Calculated properties

Q: What does mBEEF give for Sr$_2$Zn$_3$Ga$_4$Si [P-4m2, No. 115] (remark: doubtful: it includes the strain energy of another functional's geometry)?
A: The formation energy is -0.3 eV/atom.

Q: What does HSE06 hybrid DFT give for Ag$_2$CoSiTe$_4$ [I-42m, No. 121] (remark: doubtful: it includes the strain energy of another functional's geometry)?
A: The formation energy is -0.2 eV/atom.

Q: What does OFR2 give for Hf$_6$CoTe$_2$ [P-62m, No. 189]?
A: The calculated band gap is 0.0 eV.

Q: What does GW (G0W0@PBEsol) give for silver cyanide [R3m, No. 160] (-1% biaxial strain parallel to (11-20))?
A: The calculated smallest direct gap is 5.904 eV.

Task: estimate the DFT (PBEsol) result for Hf$_3$PdCoCuAl$_3$ [P-6, No. 174].
Answer: density of states within about 0.2 eV of the Fermi level 0.380 states/eV per atom

Q: What does rSCAN give for Co2RhZnC [P4/mmm, #123]?
A: The density of states within about 0.2 eV of the Fermi level is 0.570 states/eV per atom, the spin polarisation near the Fermi level is -0.78 % and the largest spin moment on one atom is 1.137 μB.

Task: estimate the MACE-MPA-0 (machine-learned potential) result for CoGaGe [Pnma, No. 62].
Answer: lowest optical phonon at the zone centre (negative if imaginary) 64.64 cm⁻¹

Q: What does vdW-DF3-opt2 give for Mg2GaAl3O8 [R3m] (+2.4% biaxial strain in the (10-10) plane)?
A: The calculated smallest direct gap is 3.098 eV.

Q: What does r2SCAN meta-GGA give for Ge$_9$Sn [I-4, No. 82] (+0.8% biaxial strain parallel to (001))?
A: The density of states within about 0.2 eV of the Fermi level is 0.005 states/eV per atom, the energy relative to the unstrained cell is 0.970 meV/atom and the mean in-plane stress, positive in tension is 0.966 GPa.

Q: What does r2SCAN meta-GGA give for Fe$_4$Ge [I4/m, No. 87] (120° spin spiral)?
A: The net magnetic moment is 0.0 μB/atom.

Q: What does DFT (PBEsol) give for CoAl$_6$Ge$_2$ [P-6, No. 174]?
A: The density of states within about 0.4 eV of the Fermi level is 0.363 states/eV per atom.

Task: estimate the PET-OMAD-S (machine-learned potential) result for PbZn$_2$SeTe$_2$ [P3m1, No. 156] (P = 2 GPa).
Answer: volume 29 Å³/atom